[DFT-HSE06] GaN, Hg-for-Ga substitution, charge 0, spin 1/2, about Cs symmetry, nucleus: Ga with 4 N at 1.94 to 1.95 Å, 3.51 Å from the atom with the most spin (remark: the isotropic part lacks core polarization): ⁶⁹Ga A-tensor eigenvalue of least magnitude = -10.7 MHz, intermediate-magnitude principal value of the ⁶⁹Ga hyperfine tensor = -11.7 MHz, largest-magnitude principal value of the ⁶⁹Ga hyperfine tensor = -11.9 MHz